DFT results

4H-SiC in P63mc, Cl on C's site next to interstitial F, 4H polytype, charge -1, spin 1/2, on the hexagonal site of C, about C1 symmetry, nucleus: Si with 3 C at 1.83 to 1.84 Å, 1 Cl at 2.53 Å and 2 Si at 2.64 Å, with the most spin by DD-PBE0 on HSE06 geometries -> Voronoi spin population of the atom 0.296 electrons